Calculated properties

| crystal | system | theory | remark | contact hyperfine parameter for O-17 [MHz] | smallest-magnitude principal value of the ¹⁷O hyperfine tensor [MHz] | intermediate-magnitude principal value of the ¹⁷O hyperfine tensor [MHz] | ¹⁷O hyperfine tensor eigenvalue of greatest magnitude [MHz] |
|---|---|---|---|---|---|---|---|
| low-density amorphous InGaZnO4 (5.24 g/cm³) | O atom (neighbours Ga at 1.83 Å (which has 4 O), Ga at 1.86 Å (3 O), In at 2.22 Å (6 O); 3.11 Å from the defect) at an O vacancy (charge +1; the missing O was bonded to 2 In and 1 Ga; nearest metals In at 2.4 Å, In at 2.5 Å, Ga at 3.1 Å, Ga at 3.1 Å and In at 3.5 Å) | HSE06 on r²SCAN geometries | not checked against measurements; a learned potential made the glass; this form is never the stable one in HSE06 | -57.0 | -44.9 | -45.7 | -80.4 |